Computed values

Compound, Symmetry, System, Functional, Result, expt.
CrKr2F10, R-3m, -, hybrid DFT (HSE06), "calculated smallest direct band-gap energy Eg,dir 2.54 eV; calculated band gap in the presence of spin-orbit coupling 2.47 eV", -
rhombohedral lithium copper oxide LiCuO₂, R3̄m, -, r2SCAN+U, magnetization M 0.00 μB/atom, -
MnAl4As4Se, R3m, -, hybrid DFT (HSE06), calculated E_gap 1.97 eV, -
trigonal ZnGa₂ON₂, P3m1, -, DFT (r2SCAN), calculated E_gap 1.64 eV, -
orthorhombic titanium molybdenum silicide TiMoSi₄, F222, -, DFT (r2SCAN), E_form -0.47 eV per atom, -
Lu5Zr2TiN8, R-3m, -, DFT (r2SCAN), magnetization M 0.00 μB/atom, -
orthorhombic MgGeN2, Pna21, -, DFT (r2SCAN), density ρ 4.42 g cm⁻³; atomisation energy per atom 4.53 eV per atom, "density 4.41 g/cm³ (X-ray density, X-ray powder diffraction)"
tetragonal Mg₂GeP₂Se, I4̄m2, temperature: 300, r2SCAN+rVV10, "largest eigenvalue of κ_lat (r2SCAN, phonon BTE, T = 300 K) 18.53 W m-1 K-1; average LTC at 300 K excluding isotope scattering, from r2SCAN Boltzmann transport calculations 15.48 W m-1 K-1; four-phonon (4ph) share of scattering among the phonons responsible for heat transport at 300 K from the Peierls–Boltzmann equation in r2SCAN 10.8 %; Λ at κ_cum/κL = 0.5 (r2SCAN phonon BTE, 300 K) 47.9 nm; lattice contribution to the thermal conductivity along a at 300 K (Boltzmann transport, r2SCAN functional) 18.53 W m-1 K-1; component of the lattice thermal conductivity tensor along b at 300 K (DFT-r2SCAN, BTE) 18.53 W m-1 K-1", -
hexagonal tungsten molybdenum nitride WMoN₄, P6̄m2, "temperature: 300, grain: 20, mass of: W, mass: 88.9", "Boltzmann equation in the hybrid HSE06, with W's mass set to 88.9", "off-diagonal share of the phonon thermal conductivity at 300 K in an HSE06 BTE calculation with the mass of one atomic species changed 0.04 %; Γ_4ph/Γ_total of heat-carrying modes (300 K, BTE, HSE06, modified mass for one element) 0.60 %; MFP above which phonons carry half of the heat at 300 K (HSE06 Boltzmann transport, mass of one element altered) 225.8 nm; a-axis lattice thermal conductivity at 300 K (BTE, HSE06, atomic mass of one element modified) 168.04 W m-1 K-1; lattice thermal conductivity along the b axis at 300 K from the Boltzmann transport equation in HSE06 with the atomic mass of one element changed 168.04 W m-1 K-1; c-axis κL at 300 K (HSE06, phonon BTE, one element's mass modified) 169.96 W m-1 K-1", -
monoclinic zinc iron fluoride Zn₂FeF₆, C2/m, -, r2SCAN+U, maximum local magnetic moment 3.46 Bohr magnetons; μ_0M_s 0.00 T; FM stabilisation energy against the most favourable competing order -1 meV per magnetic atom, -
tetragonal barium palladium germanide BaPd₂Ge₂, I4/mmm, -, DFT (r2SCAN), density ρ 7.39 g cm⁻³; energy above the lowest-energy combination of other phases 29 meV per atom; atomisation energy per atom 4.29 eV per atom; D(EF) 0.55 per eV per atom, -
tetragonal silver indium tin selenide AgInSnSe₄, I4̄, -, r2SCAN+rVV10, calculated E_gap 0.60 eV, AgInSnSe4 (tetragonal): band gap 0.94 eV